Simulation summary

| Formula | Symmetry | Method | Resistivity times mean free path along worst axis [×10⁻¹⁶ Ω m²] |
|---|---|---|---|
| GaBa2Ge3 | Fmmm | r2SCAN | 66.4 |